Calculated properties

formula & space group & method & result \\
\hline
ordered In0.5Ga0.5N & P3m1, no. 156 & SevenNet-l3i5+D3(BJ) (machine-learned potential) & shear modulus (Hill average) 63.57 GPa; Young's modulus (Hill average) 166.5 GPa; elastic constant C11 234.2 GPa; elastic constant C12 111.7 GPa; elastic constant C13 85.56 GPa; elastic constant C33 281.1 GPa \\
SnSi3C2Ge2 & P3m1, no. 156 & revPBE+D3(BJ) & bulk modulus 93 GPa \\